Simulation summary

According to ωB97M-V without VV10//ωB97X-D3(BJ), gaseous IrCp(CO)(PF3) (name: carbonyl(cyclopentadienyl)(trifluorophosphine)iridium) has a μ of 3.69 D.
At the ωB97M-V//ωB97X-D3(BJ) level, the gas-phase dissociative electron attachment e⁻ + Ti(NH2)3(NMe2) → Ti(NH2)2(NMe2)⁻ + NH2 (remark: not checked against measurements; a ground state's spin is unsure; spin-contaminated) shows a reaction threshold energy from thermochemistry at 0 K of 3.65 eV.
According to PBEsol + a Boltzmann size-effect model, cuprostibite (dicopper antimonide) (Fuchs–Sondheimer p = 0, no grain-boundary scattering, averaged over orientations) (remark: not checked against measurements; its bulk resistivity comes from a calculation that missed its lab check) has a thin-film resistivity at 295 K and 5 nm thickness of 19.4 μΩ-cm, a thin-film resistivity at 295 K and 10 nm thickness of 14.4 μΩ-cm, a thin-film resistivity at 295 K and 20 nm thickness of 11.6 μΩ-cm and a thin-film resistivity at 295 K and 50 nm thickness of 9.98 μΩ-cm.
According to ωB97M-V/SMD//B3LYP-D4, the aqueous reaction of water with the GaP model cluster Ga(OH)2(H2O)-PH2 that breaks the Ga–P bond (no further explicit waters, etchant at 1 mol/L, hydrolysis) (remark: this method missed its lab check; the change with temperature is unreliable; the metal has fewer neighbors than in many solids, so may react far more easily than its film; the metal may hold too few waters; ωB97M-V's barriers on metals are below measured ones) has a ΔG‡ at 80 °C (maximum rise in G from the reactants or any prior minimum) of 93.2 kJ/mol, a log10 of the Eyring rate constant per bond (s⁻¹) in pure water at 80 °C of -0.9, a ΔG‡ at 160 °C (maximum rise in G from the reactants or any prior minimum) of 101.6 kJ/mol and a log10 of the Eyring rate constant per bond (s⁻¹) in pure water at 160 °C of 0.7.